| crystal | case | method | remark | O 1s chemical shift in binding energy, referenced to the average of all O sites in the defect-free film [eV] |
|---|---|---|---|---|
| amorphous InGaZnO4 of low density (4.75 g/cm³) | O atom (neighbours Ga at 1.80 Å (which has 4 O), Ga at 1.84 Å (4 O), Zn at 2.03 Å (4 O)), defect-free, quenched sample 6 | r²SCAN ΔSCF | not checked against measurements; a learned potential made the glass | 0.13 |